At the r²SCAN+rVV10 level, the etch step (*Si)2(*SiH)SiF + HF(g) → (*Si)(*SiH)SiF2 + *SiH (HF breaking the Si-Si back bond; doped with As; As in place of a subsurface Si, two bonds from the site) on dimerized Si(100)-(2×1) with one terminal Si-H bond per dimer atom (1.18 nm² cell) (remark: a state is metallic, and so sensitive to the k-mesh; for very heavy doping, and the dopant's effect is uncertain by about 0.1 eV) shows an out-of-plane dipole change per cell with the reaction products still adsorbed (relative to the surface before reaction, positive outwards) of -0.06 e Å.